First-principles data

With HSE06 on r²SCAN geometries, we obtain for nitrogen replacing silicon at the Shockley partial of 90° character in Si (space group Fd-3m) (Burgers vector 1/6⟨112⟩, line along ⟨110⟩, glide plane (111), core structure: glide set, with the double-period reconstruction, one defect per 15.4 Å of line) (remark: the same calculation in r2SCAN missed its lab check) a binding energy to the dislocation (positive if they attract, charge 0) of 1.27 eV, a binding energy to the dislocation (positive if they attract, charge +1) of 1.26 eV and a binding energy to the dislocation (positive if they attract, charge -1) of 1.51 eV.
With HSE06 on r²SCAN geometries, we obtain for In substituting for Ga at a mixed (a+c) threading dislocation in GaN (space group P6<sub>3</sub>mc) (1/3⟨11-23⟩ dislocation on (1-100), line parallel to [0001], energetically preferred core among those found, defect–defect distance along the line 10.4 Å) (remark: the same calculation in r2SCAN missed its lab check in Si; may not be converged with the cell's size) a binding energy to the dislocation (positive if they attract, charge 0) of 1.10 eV.